atomic F adsorbed on hydroxylated β-Ga2O3(010), with 5.8 terminal OH and 5.8 bridging OH per nm², coverage of 0.73 nm⁻²
functional: r²SCAN+rVV10
remark: a bond of the surface opens
closest bonding distance of adsorbate F to surface Ga: 1.83 Å
min. d(H···F), H-bond with surface O-H as the donor: 1.87 Å